First-principles data

SnSiO4 (Cmmm), (010) surface, 9.8 Å film by HSE06@PBE => ionization energy 8.33 eV
ScAlO3(11-20) slab (R-3), 5.1 Å film by MACE-MPA-0 (machine-learned potential) => surface energy 1.36 J/m²
ordered Hf0.5Zr0.5O2 (P2_1/m) by PBE => volume 11.4 Å³ per atom
GeAs, free-standing 2D crystal by PBEsol => ionization energy 5.25 eV
NbW3S7Se (P3m1), S-site As (site 1 of 7), 1 in 21 by r2SCAN+D3(BJ) => lattice constant a 3.221 Å, lattice constant c 24.93 Å, mean distance from the doped site to its 3 nearest neighbours 2.614 Å, change in volume per atom 0.496 %
Ga2AlP3 (P-1), neutral Al interstitial, 24-atom cell, from the pure elements by PBEsol (remark: doubtful: it includes the strain energy of another functional's geometry) => formation energy 1.57 eV
CuTiGe (Cmcm) by PBEsol => calculated band gap 0.00 eV
VTaO4(100) slab (Cmmm), 13.1 Å film by PBEsol => calculated band gap 0.00 eV